compound & space group & method & result \\
\hline
BaCoS2O8 & C2/m & HSE06 & largest atomic spin magnetic moment 2.724 Bohr magnetons \\
CaRuN & P4_2/mmc & HSE06 & DOS near EF (about ±0.2 eV) 0.416 states/eV per atom; shear modulus (VRH average) 70.24 GPa; Hill-averaged Young's modulus 178.9 GPa; stiffness matrix element C11 411.4 GPa; stiffness matrix element C12 83.41 GPa; stiffness matrix element C13 60.23 GPa \\